Simulation summary

DFT-LDA predicts that a sheet of TaSe2 has an electron work function of 5.64 eV. r²SCAN+rVV10 predicts that a sheet of WSTe [Pm] (2 layers) (remark: doubtful) has an electron work function of 4.09 eV. revPBE+SOC predicts that TaVC<sub>2</sub> (110) [P4/mmm, No. 123] (slab thickness = 6.5 Å) has an electron work function of 3.54 eV. DFT (PBEsol) gives the (100) surface of löllingite (iron diarsenide) (slab thickness = 15.8 Å) (remark: doubtful) an electron work function of 4.76 eV. DFT (PBEsol) gives the (111) surface of rubidium hexabromoantimonate(IV) (Rb<sub>2</sub>SbBr<sub>6</sub>) [Fm-3m, No. 225] (slab thickness = 18.4 Å) an electron work function of 5.42 eV. DFT (PBEsol) predicts that fcc titanium (001) (slab thickness = 10.1 Å) has an electron work function of 4.11 eV. Experimentally, Ti (P63/mmc) has a work function of 4.1 eV (photoelectric). DFT (PBE) predicts that the (010) surface of Ti2GaSi [Pmc21] (15.3 Å film) has an electron work function of 4.21 eV. DFT (PBEsol) predicts that the (001) surface of ZrSi2 [Cmcm] (7.3 Å film) has an electron work function of 4.34 eV. Experiment gives ZrSi2 (Cmcm) a work function of 3.9 eV. DFT (r2SCAN) gives YRe<sub>2</sub> (10-10) [P6<sub>3</sub>/mmc, No. 194] (slab thickness = 4.7 Å) an electron work function of 3.09 eV. DFT (PBE) gives a thin (110)-oriented layer of iron platinum (FePt) (approximately 11 Å thick, {100} in cubic notation, with silicon replacing the outermost iron) an electron work function of 4.85 eV. DFT (PBEsol) predicts that a thin (111)-oriented layer of Mg<sub>3</sub>Sc (thickness ≈ 8 Å, Pt substituted for the outermost Mg) has an electron work function of 3.77 eV. DFT (PBE) gives a selenium dopant on a sulfur site (Se<sub>S</sub>) (next to 1 Nb and 2 Ta) in a sheet of Ta<sub>3</sub>NbS<sub>8</sub> (1 out of 24) an electron work function of 5.91 eV.